Calculated properties

an O vacancy with added S near the interface of amorphous Al2O3 on amorphous InGaZnO4, 0.4 Å into the amorphous Al2O3 from interface 2 by HSE06 hybrid DFT (remark: one site in one model; this method missed its lab check) => isotropic O-17 hyperfine coupling constant of the atom with the largest spin density, charge state +1 -126.8 MHz